Computed values

- yttrium platinum antimonide (Y₆PtSb₂) [P6̄2m, No. 189]: r²SCAN+rVV10 states at the Fermi level per eV per atom of its element (Y 4d) 0.70, states at the Fermi level per eV per atom of its element (Pt 5d) 0.14, states at the Fermi level per eV per atom of its element (Sb 5s) 0.010, states at the Fermi level per eV per atom of its element (Sb 5p) 0.084
- barium rhodium oxide (Ba₂RhO₄) [I4₁/acd, No. 142]: r2SCAN states at the Fermi level per eV per atom of its element (Ba 5d) 0.058, states at the Fermi level per eV per atom of its element (Rh 4d) 1.41, states at the Fermi level per eV per atom of its element (O 2p) 0.28
- strontium manganese ruthenium oxide (Sr₆Mn₃RuO₁₄) [Amm2, No. 38]: r²SCAN+U states at the Fermi level per eV per atom of its element (Sr 4d) 0.002, states at the Fermi level per eV per atom of its element (Mn 3d) 0.34, states at the Fermi level per eV per atom of its element (Ru 4d) 0.13, states at the Fermi level per eV per atom of its element (O 2p) 0.041
- Mg-In-Sn compound Mg₆InSn₅ [Immm, No. 71]: r2SCAN states at the Fermi level per eV per atom of its element (In 5s) 0.086, states at the Fermi level per eV per atom of its element (In 5p) 0.37, states at the Fermi level per eV per atom of its element (Sn 5s) 0.053, states at the Fermi level per eV per atom of its element (Sn 5p) 0.37
- FePS [Pmn2₁, No. 31]: r2SCAN states at the Fermi level per eV per atom of its element (Fe 3d) 0.21, states at the Fermi level per eV per atom of its element (P 3p) 0.065, states at the Fermi level per eV per atom of its element (S 3p) 0.15
- L12 PdAu₃ [Pm3̄m, No. 221]: r2SCAN states at the Fermi level per eV per atom of its element (Pd 4d) 0.23, states at the Fermi level per eV per atom of its element (Au 5d) 0.13
- V8Cr [I4/mmm]: r2SCAN states at the Fermi level per eV per atom of its element (V 3d) 1.12, states at the Fermi level per eV per atom of its element (Cr 3d) 0.96
- Ca-La-Zn compound CaLa₂Zn₈ [Immm, No. 71]: r2SCAN states at the Fermi level per eV per atom of its element (Ca 3d) 0.66, states at the Fermi level per eV per atom of its element (La 5d) 1.20, states at the Fermi level per eV per atom of its element (La 4f) 0.13, states at the Fermi level per eV per atom of its element (Zn 3d) 0.008
- LaCoIr2Al4 [R-3m]: r2SCAN states at the Fermi level per eV per atom of its element (La 5d) 0.75, states at the Fermi level per eV per atom of its element (La 4f) 0.084, states at the Fermi level per eV per atom of its element (Co 3d) 0.40, states at the Fermi level per eV per atom of its element (Ir 5d) 0.31, states at the Fermi level per eV per atom of its element (Al 3p) 0.20
- Ba-Pt-Ag-In compound BaPtAg₂In₄ [R3̄m, No. 166]: r2SCAN states at the Fermi level per eV per atom of its element (Ba 5d) 0.55, states at the Fermi level per eV per atom of its element (Pt 5d) 0.23, states at the Fermi level per eV per atom of its element (Ag 4d) 0.056, states at the Fermi level per eV per atom of its element (In 5s) 0.057, states at the Fermi level per eV per atom of its element (In 5p) 0.41
- CeAs [Fm-3m]: r²SCAN+rVV10 states at the Fermi level per eV per atom of its element (Ce 5d) 0.086, states at the Fermi level per eV per atom of its element (Ce 4f) 1.72, states at the Fermi level per eV per atom of its element (As 4s) 0.00, states at the Fermi level per eV per atom of its element (As 4p) 0.020
- Sc-Fe-Zn compound Sc₃Fe₈Zn [R3m, No. 160]: r2SCAN states at the Fermi level per eV per atom of its element (Sc 3d) 0.36, states at the Fermi level per eV per atom of its element (Fe 3d) 0.45, states at the Fermi level per eV per atom of its element (Zn 3d) 0.016
- ScMnCu4Al2 [P4/mmm]: r2SCAN states at the Fermi level per eV per atom of its element (Sc 3d) 0.67, states at the Fermi level per eV per atom of its element (Mn 3d) 0.39, states at the Fermi level per eV per atom of its element (Cu 3d) 0.088, states at the Fermi level per eV per atom of its element (Al 3p) 0.31
- protactinium titanium sulfide (Pa₈TiS₁₇) [C2/m, No. 12]: r2SCAN states at the Fermi level per eV per atom of its element (Pa 6d) 0.11, states at the Fermi level per eV per atom of its element (Pa 5f) 0.80, states at the Fermi level per eV per atom of its element (Ti 3d) 0.79, states at the Fermi level per eV per atom of its element (S 3p) 0.016
- LaYRh₂B₂N₂ [P4mm, No. 99]: r2SCAN states at the Fermi level per eV per atom of its element (La 5d) 0.26, states at the Fermi level per eV per atom of its element (La 4f) 0.040, states at the Fermi level per eV per atom of its element (Y 4d) 0.31, states at the Fermi level per eV per atom of its element (Rh 4d) 0.16, states at the Fermi level per eV per atom of its element (B 2p) 0.21, states at the Fermi level per eV per atom of its element (N 2p) 0.070
- Fe-Ni-Ga compound Fe₂Ni₅Ga [Fmmm, No. 69]: r2SCAN states at the Fermi level per eV per atom of its element (Fe 3d) 0.60, states at the Fermi level per eV per atom of its element (Ni 3d) 0.56, states at the Fermi level per eV per atom of its element (Ga 4s) 0.054, states at the Fermi level per eV per atom of its element (Ga 4p) 0.26
- niobium ruthenium boride (Nb₃Ru₅B₂) [P4/mbm, No. 127]: r2SCAN states at the Fermi level per eV per atom of its element (Nb 4d) 0.32, states at the Fermi level per eV per atom of its element (Ru 4d) 0.16, states at the Fermi level per eV per atom of its element (B 2p) 0.039
- Sc-Rh-Al compound Sc₅Rh₆Al [Immm, No. 71]: r2SCAN states at the Fermi level per eV per atom of its element (Sc 3d) 0.17, states at the Fermi level per eV per atom of its element (Rh 4d) 0.14, states at the Fermi level per eV per atom of its element (Al 3p) 0.26
- Y-Pb compound Y₅Pb₃ [P6₃/mcm, No. 193]: r2SCAN states at the Fermi level per eV per atom of its element (Y 4d) 0.71, states at the Fermi level per eV per atom of its element (Pb 6s) 0.005, states at the Fermi level per eV per atom of its element (Pb 6p) 0.066
- manganese indium tin sulfide (MnIn₄SnS₈) [R3m, No. 160]: r2SCAN states at the Fermi level per eV per atom of its element (Mn 3d) 0.12, states at the Fermi level per eV per atom of its element (In 5s) 0.037, states at the Fermi level per eV per atom of its element (In 5p) 0.012, states at the Fermi level per eV per atom of its element (Sn 5s) 0.13, states at the Fermi level per eV per atom of its element (Sn 5p) 0.069, states at the Fermi level per eV per atom of its element (S 3p) 0.059
- yttrium iron iridium germanide (YFeIrGe₂) [I4̄m2, No. 119]: r2SCAN states at the Fermi level per eV per atom of its element (Y 4d) 0.58, states at the Fermi level per eV per atom of its element (Fe 3d) 1.18, states at the Fermi level per eV per atom of its element (Ir 5d) 0.51, states at the Fermi level per eV per atom of its element (Ge 4s) 0.021, states at the Fermi level per eV per atom of its element (Ge 4p) 0.18
- La-Pt-Cu-Al compound LaPtCuAl₅ [Imm2, No. 44]: r2SCAN states at the Fermi level per eV per atom of its element (La 5d) 0.55, states at the Fermi level per eV per atom of its element (La 4f) 0.11, states at the Fermi level per eV per atom of its element (Pt 5d) 0.14, states at the Fermi level per eV per atom of its element (Cu 3d) 0.092, states at the Fermi level per eV per atom of its element (Al 3p) 0.24
- TlSe-type InGaSe2 [I4/mcm]: r²SCAN+rVV10 states at the Fermi level per eV per atom of its element (In 5s) 0.032, states at the Fermi level per eV per atom of its element (In 5p) 0.021, states at the Fermi level per eV per atom of its element (Ga 4s) 0.00, states at the Fermi level per eV per atom of its element (Ga 4p) 0.001, states at the Fermi level per eV per atom of its element (Se 4p) 0.031
- Hf-Mn compound HfMn₂ [P6₃/mmc, No. 194]: r2SCAN states at the Fermi level per eV per atom of its element (Hf 5d) 0.64, states at the Fermi level per eV per atom of its element (Mn 3d) 0.51
- Pd-Cu-Ag compound Pd₂CuAg₂ [C2/c, No. 15]: r2SCAN states at the Fermi level per eV per atom of its element (Pd 4d) 0.35, states at the Fermi level per eV per atom of its element (Cu 3d) 0.10, states at the Fermi level per eV per atom of its element (Ag 4d) 0.043
- vanadium gallium carbide (V₈GaC₄) [C2/m, No. 12]: r2SCAN states at the Fermi level per eV per atom of its element (V 3d) 1.04, states at the Fermi level per eV per atom of its element (Ga 4s) 0.009, states at the Fermi level per eV per atom of its element (Ga 4p) 0.12, states at the Fermi level per eV per atom of its element (C 2p) 0.053
- Sc3Zr3RuTe2 [P-62m]: r2SCAN states at the Fermi level per eV per atom of its element (Sc 3d) 0.87, states at the Fermi level per eV per atom of its element (Zr 4d) 1.21, states at the Fermi level per eV per atom of its element (Ru 4d) 0.61, states at the Fermi level per eV per atom of its element (Te 5s) 0.006, states at the Fermi level per eV per atom of its element (Te 5p) 0.074
- Ba-Pt-In-Ga compound Ba₂Pt₆InGa [R3̄m, No. 166]: r2SCAN states at the Fermi level per eV per atom of its element (Ba 5d) 0.13, states at the Fermi level per eV per atom of its element (Pt 5d) 0.16, states at the Fermi level per eV per atom of its element (In 5s) 0.015, states at the Fermi level per eV per atom of its element (In 5p) 0.13, states at the Fermi level per eV per atom of its element (Ga 4s) 0.010, states at the Fermi level per eV per atom of its element (Ga 4p) 0.21
- Sr-Y-Au compound SrYAu₂ [P4/mmm, No. 123]: r2SCAN states at the Fermi level per eV per atom of its element (Sr 4d) 0.84, states at the Fermi level per eV per atom of its element (Y 4d) 0.92, states at the Fermi level per eV per atom of its element (Au 5d) 0.085
- La₄SnAs₂Te [P2/m, No. 10]: r²SCAN+rVV10 states at the Fermi level per eV per atom of its element (Te 5s) 0.00, states at the Fermi level per eV per atom of its element (Te 5p) 0.022
- titanium indium gallium carbide (Ti₄InGaC₂) [P6̄m2, No. 187]: r2SCAN states at the Fermi level per eV per atom of its element (Ti 3d) 0.50, states at the Fermi level per eV per atom of its element (In 5s) 0.031, states at the Fermi level per eV per atom of its element (In 5p) 0.10, states at the Fermi level per eV per atom of its element (Ga 4s) 0.025, states at the Fermi level per eV per atom of its element (Ga 4p) 0.11, states at the Fermi level per eV per atom of its element (C 2p) 0.021
- radium chromium nitride (RaCrN₂) [Cmce, No. 64]: r2SCAN states at the Fermi level per eV per atom of its element (Ra 6d) 0.053, states at the Fermi level per eV per atom of its element (Cr 3d) 0.43, states at the Fermi level per eV per atom of its element (N 2p) 0.070